Computed values

| Crystal | System | Method | Remark | Shortest bond length F-Ga (to the surface) [Å] | Longest bond length F-Ga (to the surface) [Å] | Height above the adsorbate-free surface's top heavy atom [Å] |
|---|---|---|---|---|---|---|
| bare (110) face of GaAs | F atom (bonded to 2 Ga of the surface) of reacted SF6 (split into F3S (with no bond to the surface) and 3 × F (on Ga)), coverage 0.74 per nm² | r2SCAN+rVV10 | other products may be lower | 1.97 | 2.15 | -0.9 |